Calculated properties

MgPt<sub>5</sub>Bi (space group P4/mmm, No. 123) | DFT-r2SCAN | E<sub>f</sub>: -0.4 eV atom⁻¹